First-principles data

| Compound | Space group | System | Functional | Net spin moment of the cell [μB] | Largest spin moment on one atom [μB] |
|---|---|---|---|---|---|
| monoclinic InVO4 | C2/m, monoclinic | Te_In defect (site 1 of 2), with 12.5% tellurium | r²SCAN | 1 | 0.140 |